First-principles data

Q: What does PBE+D3(BJ) give for MoW3S3Se5 [Cm] ((100) biaxial strain, ε = -1.6%)?
A: The longest S–neighbour distance in the first coordination sphere is 2.407 angstrom and the out-of-plane strain ε⊥ for the (100) orientation is 0.602 %.

Task: estimate the rev-vdW-DF2 result for ordered PdSe1.5S0.5 [Pc] (at a pressure of 2 GPa).
Answer: longest S–neighbour distance in the first coordination sphere 2.541 angstrom and relative volume change -7.589 %

Task: estimate the PBE+D3(BJ) result for BiSbSTe2 [Cm] ((100) biaxial strain, ε = +1.6%).
Answer: longest S–neighbour distance in the first coordination sphere 3.038 angstrom and out-of-plane strain ε⊥ for the (100) orientation -1.769 %

Q: What does PBE give for marcasite FeS2 [Pnnm] (+1% biaxial strain in the (001) plane)?
A: The longest S–neighbour distance in the first coordination sphere is 2.284 angstrom and the out-of-plane strain ε⊥ for the (001) orientation is -0.488 %.

Q: What does PBE give for SnGe3S2Se2 [Imm2] (at a pressure of 1 GPa)?
A: The longest S–neighbour distance in the first coordination sphere is 2.568 angstrom and the relative volume change is -5.282 %.

Q: What does PBE give for MoW2S9 [Cmmm] (at a pressure of 3 GPa)?
A: The longest S–neighbour distance in the first coordination sphere is 2.340 angstrom and the relative volume change is -3.985 %.

Task: estimate the PBE result for V2S5 [Cmmm] (at a pressure of 1.5 GPa).
Answer: longest S–neighbour distance in the first coordination sphere 2.417 angstrom and relative volume change -1.998 %

Q: What does PBE give for AuCu2AsSe3S [Cm] (-1.5% uniaxial strain along [001])?
A: The longest S–neighbour distance in the first coordination sphere is 2.463 angstrom and the average lateral strain is 0.537 %.

Task: estimate the r2SCAN result for Ga2In6Te7S [Amm2] (ε_[100] = +2%, uniaxial).
Answer: longest S–neighbour distance in the first coordination sphere 2.503 angstrom and average lateral strain -0.514 %

Task: estimate the r2SCAN result for Zn3MgSSe3 [Pm] ((001) biaxial strain, ε = -2%).
Answer: longest S–neighbour distance in the first coordination sphere 2.454 angstrom and out-of-plane strain ε⊥ for the (001) orientation 2.362 %

Task: estimate the PBE+D3(BJ) result for ReMo2NbS8 [Imm2] ((010) biaxial strain, ε = +0.75%).
Answer: longest S–neighbour distance in the first coordination sphere 2.451 angstrom and out-of-plane strain ε⊥ for the (010) orientation -0.257 %

Task: estimate the r2SCAN result for ordered InTe0.5S0.5 [Fmmm] (ε_[001] = -0.8%, uniaxial).
Answer: longest S–neighbour distance in the first coordination sphere 2.504 angstrom and average lateral strain 0.196 %

Q: What does PBE+D3(BJ) give for demicheleite-(Cl) (BiSCl) [Pnma] (+3% uniaxial strain along [001])?
A: The longest S–neighbour distance in the first coordination sphere is 2.715 angstrom and the average lateral strain is -1.002 %.

Q: What does LDA give for Cd6S2SeTe3 [Cm] ((001) biaxial strain, ε = -2%)?
A: The longest S–neighbour distance in the first coordination sphere is 2.532 angstrom and the out-of-plane strain ε⊥ for the (001) orientation is 2.388 %.

Task: estimate the r2SCAN result for ordered Hg0.5Zn0.5S [Cm] ((010) biaxial strain, ε = -1.5%).
Answer: longest S–neighbour distance in the first coordination sphere 2.548 angstrom and out-of-plane strain ε⊥ for the (010) orientation 1.641 %

Q: What does PBEsol give for Cd2MnS3 [Imm2]?
A: The longest S–neighbour distance in the first coordination sphere is 2.521 angstrom.

Q: What does PBE give for Sr2RhO2S2 [Imm2] (-1.5% uniaxial strain along [001])?
A: The longest S–neighbour distance in the first coordination sphere is 2.561 angstrom and the average lateral strain is 0.398 %.

Task: estimate the r2SCAN result for Cd6TeS3Se2 [Cm] ((001) biaxial strain, ε = +1%).
Answer: longest S–neighbour distance in the first coordination sphere 2.596 angstrom and out-of-plane strain ε⊥ for the (001) orientation -1.227 %

Q: What does PBE+D3(BJ) give for demicheleite-(Br) (BiSBr) [Pnma]?
A: The longest S–neighbour distance in the first coordination sphere is 2.729 angstrom.

Q: What does PBE give for FeTaS4 [Cmmm]?
A: The longest S–neighbour distance in the first coordination sphere is 2.482 angstrom.

Task: estimate the r2SCAN+D3(BJ) result for ReMoS4 [Pm] (ε_[100] = +1%, uniaxial).
Answer: longest S–neighbour distance in the first coordination sphere 2.459 angstrom and average lateral strain -0.261 %

Task: estimate the PBEsol result for ZnSiS3 [Cc] (-1.5% uniaxial strain along [001]).
Answer: longest S–neighbour distance in the first coordination sphere 2.427 angstrom and average lateral strain 0.506 %

Q: What does r2SCAN+D3(BJ) give for Mo2WNbS8 [Imm2] ((010) biaxial strain, ε = +0.5%)?
A: The longest S–neighbour distance in the first coordination sphere is 2.462 angstrom and the out-of-plane strain ε⊥ for the (010) orientation is -0.150 %.

Task: estimate the PBE+D3(BJ) result for ordered W0.75Mo0.25S2 [Imm2] (ε_[100] = -2%, uniaxial).
Answer: longest S–neighbour distance in the first coordination sphere 2.413 angstrom and average lateral strain 0.333 %

Task: estimate the LDA result for Ga2S3 [Imm2] (at 4 GPa).
Answer: longest S–neighbour distance in the first coordination sphere 2.281 angstrom and relative volume change -7.354 %

Q: What does PBE give for GeBi2S2Te2 [Imm2] (at a pressure of 6 GPa)?
A: The longest S–neighbour distance in the first coordination sphere is 2.994 angstrom and the relative volume change is -13.13 %.

Task: estimate the LDA result for Na5RbS6 [Amm2] ((010) biaxial strain, ε = -1.5%).
Answer: longest S–neighbour distance in the first coordination sphere 2.149 angstrom and out-of-plane strain ε⊥ for the (010) orientation 1.261 %

Q: What does r2SCAN+D3(BJ) give for Mo2SSe2Te [Pm] (-1% uniaxial strain along [010])?
A: The longest S–neighbour distance in the first coordination sphere is 2.432 angstrom and the average lateral strain is 0.201 %.

Task: estimate the PBE+D3(BJ) result for W3NbS8 [Pmm2] (ε_[001] = -1.2%, uniaxial).
Answer: longest S–neighbour distance in the first coordination sphere 2.441 angstrom and average lateral strain 0.192 %

Task: estimate the PBE+D3(BJ) result for PtSSe [C2/m] ((010) biaxial strain, ε = +4.5%).
Answer: longest S–neighbour distance in the first coordination sphere 2.438 angstrom and out-of-plane strain ε⊥ for the (010) orientation -2.024 %

Task: estimate the PBEsol result for HgMg5STe2Se3 [Cm] ((100) biaxial strain, ε = +2.4%).
Answer: longest S–neighbour distance in the first coordination sphere 2.545 angstrom and out-of-plane strain ε⊥ for the (100) orientation -2.869 %

Q: What does PBEsol give for HgZn3S3Te [Cm] (+1.5% uniaxial strain along [001])?
A: The longest S–neighbour distance in the first coordination sphere is 2.532 angstrom and the average lateral strain is -0.432 %.